PBEsol, for the best-conducting or the mean polarisation gives Sc$_2$TiN$_3$ (space group P$\bar{3}$m1) (wavelength: 633, thickness: 10) a photon energy at which the imaginary part of the interband dielectric function reaches 1 (highest-conductivity polarization or polarization average) of 0.54 eV.

HSE06 gives Na$_2$PtTe$_2$ (space group Immm) a calculated smallest direct gap of 1.65 eV.